Computed values

We ran DFT-r2SCAN on the (100) surface of Sr8Ca (I4/mmm) (12.4 Å film) and found that its surface energy is 0.45 J/m2.
When the (0001) surface of Cu3In2 (P-3m1) (16.1 Å film) is calculated with DFT-PBEsol, the density of states within about 0.2 eV of the Fermi level is 0.352 states/eV per atom.
When a neutral missing Au atom (v_Au) (site 2 of 3) in Sn3AlAu4Sr2 (P-4m2) (30-atom cell, from the pure elements) is calculated with SevenNet-l3i5 (machine-learned potential), the formation energy is 0.58 eV.
We ran DFT-r2SCAN on a neutral Te interstitial in CdHgZn3Te5 (P1) (30-atom cell) and found that its largest shift of a host atom is 1.420 Å.
We ran DFT-PBEsol on CoMgGe(100) (P4/nmm) (5.8 Å film) and found that its work function is 4.20 eV.
When a Pd-for-Ag substitution (Pd_Ag) (site 3 of 4) in Ag8Ba3 (Immm) (12.5% Pd) is calculated with DFT-r2SCAN, the density of states within about 0.4 eV of the Fermi level is 0.353 states/eV per atom.
We ran DFT-r2SCAN on a Ni-for-Zn substitution (Ni_Zn) in Zn2PtCo (P4/mmm) (1 in 16) and found that its lattice constant a is 3.825 Å, its lattice constant c is 3.624 Å, its mean distance from the doped site to its 12 nearest neighbours is 2.631 Å and its change in volume per atom is -0.491 %.
When a Se-for-As substitution (Se_As) (site 1 of 2) in ordered MgGeP0.5As1.5 (C2) (1 in 12) is calculated with DFT-HSE06, the theoretical widest gap near the Fermi level is 1.224 eV and the theoretical gap between filled and empty levels is 0.000 eV.
We ran DFT-HSE06 on Li substituting for Zn in Gd2ZnO4 (C2/m) (1 in 4) and found that its substitution energy is 0.95 eV.
We ran DFT (LDA) on CuCo3(110) (P4/mmm) (8.7 Å film) (remark: doubtful: it includes the strain energy of another functional's geometry) and found that its surface energy is 2.79 J/m2.
When WV2B6(10-10) (P6/mmm) (4.5 Å film) is calculated with DFT-r2SCAN, the surface energy is 2.77 J/m2.
We ran DFT-HSE06 on TaTiGe (I4/mmm) and found that its theoretical band gap is 0.00 eV.
We ran DFT (LDA) on Mo2Nb2Zr(001) (Cmcm) (4.7 Å film) (remark: doubtful: it includes the strain energy of another functional's geometry) and found that its surface energy is 2.55 J/m2.
We ran DFT-PBEsol on CuAuPtTi(100) (I-4m2) (5.8 Å film) and found that its surface energy is 2.10 J/m2.
When a neutral W vacancy in NbWS3Se (Pm) (36-atom cell, from the pure elements) is calculated with rVV10, the formation energy is 4.60 eV.
We ran rSCAN on PbCsI2Br (Cmc21) (remark: doubtful: it includes the strain energy of another functional's geometry) and found that its energy of mixing from CsPbI3 and CsPbBr3 in the Cmcm structure is 8.779 meV/atom.
We ran MACE-MPA-0+D3(BJ) (machine-learned potential) on a neutral missing Pt atom (v_Pt) (next to 6 Se) in ordered HfPtS1.5Se2.5 (P3m1) (48-atom cell, from the pure elements) and found that its formation energy is 3.37 eV.
We ran r²SCAN+rVV10 on a Ti-for-Sc substitution (Ti_Sc) in TaScMg2O6 (R3) (1 in 4) (remark: doubtful: it includes the strain energy of another functional's geometry) and found that its substitution energy is 2.14 eV.
When a Li-for-Ag substitution (Li_Ag) (12-fold site) in Al4Ag8Y (C2/m) (1 in 16) is calculated with GAM (remark: doubtful: it includes the strain energy of another functional's geometry), the substitution energy is 0.14 eV.
We ran DFT-r2SCAN on a Co-for-Pt substitution (Co_Pt) in PtIrTiMg (I-4m2) (1 in 8) and found that its lattice constant a is 4.176 Å, its lattice constant c is 6.820 Å, its mean distance from the doped site to its 12 nearest neighbours is 2.744 Å and its change in volume per atom is -0.935 %.
We ran DFT-r2SCAN on the (010) surface of Sc2Ag2SnS6 (C2/m) (16.7 Å film) and found that its surface energy is 0.82 J/m2.
When InAsS (P21/m) is calculated with HISS+SOC (remark: doubtful: it relaxed to a cell whose proportions differ from the given one's by over 8%), the theoretical widest gap near the Fermi level is 0.204 eV and the theoretical gap between filled and empty levels is 0.204 eV.
We ran DFT (LDA) on Al4NiSc2Ge2(101) (I4/mmm) (7.8 Å film) (remark: doubtful: it includes the strain energy of another functional's geometry) and found that its surface energy is 1.59 J/m2.
When ordered Ga0.25Al0.75P0.75As0.25(11-20) (P3m1) (5.8 Å film) is calculated with HISS, the theoretical band gap is 2.12 eV.